Computed values

- MoNi2Si2 in P4/mbm, Zn substituting for Si, 1 in 12: DFT (LDA) density of states within about 0.4 eV of the Fermi energy 0.481 states/eV per atom